Calculated properties

Q: What does RPBE//r2SCAN+rVV10 give for the reaction Al(OiPr)2* + F* → Al vacancy + AlF(OiPr)2(g) at a top Al atom (originally bonded to 3 O and 3 F) on fluorinated alpha-Al$_{2}$O$_{3}$(0001), 15.3 F/nm² (A = 1.37 nm² per surface cell) (remark: not checked against measurements; a state may be metastable)?
A: The energy required for desorption of the etch product is 0.83 eV.

Q: What does r2SCAN+rVV10 give for the reaction Al(CH3COO)3* → Al vacancy + Al(CH3COO)3(g) at a top Al atom (originally bonded to 5 F) on (01$\bar{1}$2) surface of α-AlF$_{3}$ at its pentacoordinate site (A = 1.92 nm² per surface cell) (remark: not checked against measurements; a state may be metastable)?
A: The energy required for desorption of the etch product is 5.80 eV.